First-principles data

Mg₃SnSe₂Te₂ in No. 160 was studied in r²SCAN, where its formation energy per atom equals -0.95 eV atom⁻¹.
Within GGA-PBEsol, NiAu₅Ga₂Bi₂ in No. 156 is found to have a formation energy per atom of -0.02 eV atom⁻¹.